| formula | system | method | remark | In 1s binding energy shift in the initial-state approximation, relative to the In mean in the pristine film [eV] | In 1s binding energy shift in the initial-state approximation, relative to the same atom without the defect [eV] |
|---|---|---|---|---|---|
| a-InGaZnO$_{4}$ obtained at a quenching rate of 270 K ps⁻¹ | In atom (neighbours O at 2.16, 2.20, 2.21, 2.28 and 2.47 Å; H at 1.73 Å; nearest metal Zn at 2.81 Å; 1.73 Å from the defect) at an O vacancy holding two H (charge 0; as two H on metals; the missing O was bonded to 1 In, 1 Ga and 2 Zn; nearest metals Ga at 1.9 Å, Zn at 2.1 Å, Zn at 3.1 Å, In at 3.3 Å and In at 3.4 Å) | DFT-r2SCAN | not checked against measurements; a learned potential made the glass; includes a lasting rearrangement of the glass; with the core hole its sign may differ | 0.04 | -0.17 |